Simulation summary

Ba6SrMg2Ca3 (Imm2) by PBEsol -> avg. distance from Mg to its 8 NNs 3.802 angstrom